r²SCAN+rVV10 gives an unsupported 6-cation-layer ZrO2 (101) slab cleaved from the tetragonal P42/nmc phase (indexed on a 3.6 × 3.6 × 5.2 Å cell, bare, doped with 1 Ge for Zr per 45 Å² cell, dopants in the outermost cation layer) (remark: not checked against measurements) a Ge dissolution energy from rutile-phase GeO2, with monoclinic ZrO2 as by-product of 0.313 eV per Ge and a doping-induced change in the vacuum level difference (dopant-side surface minus opposite surface) of 0.01 eV.